[vdW-DF2] molybdenum(IV) selenide (C2/m): V/N = 23.8 Å^3/atom
[GW (G0W0 from r2SCAN)] ordered W0.75Mo0.25O3 (I4mm): calculated band gap Eg = 1.09 eV